DFT results

## AgIn3P2Te2 [P-4m2, #115], P-on-Te antisite defect, optimal growth conditions for forming the defect
r2SCAN+rVV10 with HSE06 band edges results
formation energy with Fermi level in mid gap: 0.37 eV